crystal  space group  case  theory  result
LiHo4Al3  I4/mmm  -  phonons alone in PBEsol, at 300 K  electron mean free path at 300 K 8.8 nm
monoclinic Lu2O3  C2/m  (20-1) surface  DFT (r2SCAN)  ionization energy 6.51 eV